Computed values

According to PET-MAD-S 1.6 (machine-learned potential), Rb3AuI2 (I4/mmm) has an E_f of -1.30 eV atom⁻¹.

At the GGA-PBEsol level, CdMgS2 (#115) shows a mean atomic volume of 23.6 Å³/atom.

According to GGA-PBEsol, AgAuCu2 (#47) (remark: without LO-TO splitting) has a top zone-centre optical mode of 209 cm^-1.

According to r²SCAN, F4Fr5H (#87) has a mean atomic volume of 30.0 Å³/atom.

According to r²SCAN, O8SiSn6 (#216) (under 2.5 GPa) (remark: without LO-TO splitting) has a top zone-centre optical mode of 866 cm^-1.

According to r²SCAN, Br4FeNa2 (#65) has a net magnetic moment μ of 0.57 μB/atom.

According to r²SCAN, CaKRbSe4Zn2 (#8) (remark: doubtful) has an orientationally averaged effective hole mass (harmonic average) of 0.806 m_e.

At the r²SCAN level, ilmenite-type sodium metaniobate ((0001) biaxial strain, ε = +2%) (remark: without LO-TO splitting) shows a top zone-centre optical mode of 776 cm^-1.

According to PET-MAD-S 1.6 (machine-learned potential), CdPbSSe (#160) has a mean atomic volume of 24.6 Å³/atom.

According to GGA-PBEsol, F4HLi5 (#166) ((0001) biaxial strain, ε = +3%) has a mean atomic volume of 8.5 Å³/atom.

At the r²SCAN level, Hf2N (P-3m1) shows a mean atomic volume of 15.5 Å³/atom.

According to GGA-PBEsol, Pb2SSe2Sn (#44) has a frequency of the lowest Γ-point optical mode (negative values denote imaginary frequencies) of 26.30 cm^-1.

At the r²SCAN level, BaBrS (#71) shows a frequency of the lowest Γ-point optical mode (negative values denote imaginary frequencies) of 51.50 cm^-1, a κ_l,avg (300 K) of 2.205 W m-1 K-1 and a κ_l,avg (300 K, no isotope scattering) of 2.212 W m-1 K-1.

According to GGA-PBEsol, Al2MnTl (#139) (remark: not the ground state) has a K_0 of 78 GPa.

At the r²SCAN level, Mn2CoGa (P4mm) shows a D(E) averaged from about 0.2 eV below to about 0.2 eV above E_F of 0.560 states/eV per atom, an average band velocity magnitude at E_F of 3.252 10⁵ m/s and a spin polarisation near the Fermi level of -23.78 %.

According to GGA-PBEsol, Ag3BiO6Tl2 (#12) ((100) biaxial strain, ε = +1.6%) has a calculated band-gap energy of 1.12 eV.

At the SevenNet-0 (machine-learned potential) level, HgNa2S3SeSi (#8) (at the lattice parameters of Ag2HgSiS3Se) shows a frequency of the lowest Γ-point optical mode (negative values denote imaginary frequencies) of 12.14 cm^-1.

At the r2SCAN+SOC level, L12 trinickel aluminide shows a calculated band-gap energy of 0.00 eV. In the lab, it shows a band gap of 0 eV (Cu3Au type, a metal, no gap).

According to r²SCAN, Ga3P2Se (#71) has a D(E) averaged from about 0.2 eV below to about 0.2 eV above E_F of 0.218 states/eV per atom, a Hill-averaged shear modulus G_H of 56.72 GPa, an E_Hill of 140.8 GPa, a VRH Poisson's ratio of 0.241, a longitudinal wave velocity of the polycrystalline aggregate of 5.522 km/s and a shear sound speed (polycrystalline) of 3.224 km/s.

According to PBEsol+U, BaO8SnV2 (#164) (remark: without LO-TO splitting) has a top zone-centre optical mode of 962 cm^-1.

At the GGA-PBEsol level, ScPtNiCu (Pmmm) shows a frequency of the lowest Γ-point optical mode (negative values denote imaginary frequencies) of 147.5 cm^-1, a dimensionless electron–phonon coupling λ_el-ph of 0.117 and an electron mean free path at room temperature of 28.90 nm.

According to r²SCAN, FeIr5 (#65) ([100] axis strained uniaxially by -1.2%) has a mean atomic volume of 13.9 Å³/atom.

According to LDA, Al4Co5Ge (#123) ([001] axis strained uniaxially by +0.5%) has a net magnetic moment μ of 0.10 μB/atom.

According to r2SCAN+D3(BJ)-ATM, chalcopyrite magnesium silicon diphosphide has a low-frequency dielectric constant of 10.0.